Computed values

We ran rev-vdW-DF2 on the reaction Ru(dmpd)2(g) + 13 O3(g) → Ru(s) + 14 CO2(g) + 11 H2O(g) (dmpd: 2,4-dimethylpentadienyl) (remark: this method missed its lab check, putting depositions too far uphill) and found that its reaction energy from total electronic energies is -97.92 eV, its Gibbs free energy change at 200 °C for gaseous reactants and products each at 1 bar is -104.86 eV, its Gibbs free energy change at 300 °C for gaseous reactants and products each at 1 bar is -106.42 eV and its Gibbs free energy change at 400 °C for gaseous reactants and products each at 1 bar is -107.94 eV.